DFT results

Compound & Space group & Method & Remark & Pugh ratio (K/G) & Speed of sound (longitudinal) [km s⁻¹] & Shear sound velocity [km s⁻¹] & Debye sound velocity vD [km s⁻¹] & ΘD [K] & Minimum phonon thermal conductivity [W m-1 K-1] \\
\hline
C10H28Cl2N2O2S2 & P-1 & r²SCAN+rVV10 & - & 2.45 & 4.03 & 2.07 & 2.32 & 334 & 1.1 \\
rhombohedral Ag4GeP10 & R3m, #160 & r2SCAN & metallic, and in good metals electrons carry most of the heat & 1.99 & 5.01 & 2.75 & 3.07 & 338 & 0.80 \\